Calculated properties

F diffusing interstitially in dititanium nitride (P4₂/mnm) (at the highest saddle for diffusion in three dimensions, F next to 4 Ti and 3 N) was studied in r2SCAN, where its d_min(F-Ti) equals 1.91 Å, its d_min(F-N) equals 2.27 Å, its separation of the fluorine atom from the closest ideal F-neighboring titanium lattice site equals 1.68 Å and its jump length λ of the fluorine atom equals 1.77 Å.
Within r2SCAN, interstitial F in TiN (Fm-3m) (most stable site, F next to 4 Ti and 4 N) is found to have a d_min(F-Ti) of 1.98 Å, a d_min(F-N) of 2.12 Å and a separation of the fluorine atom from the closest ideal F-neighboring nitrogen lattice site of 1.84 Å.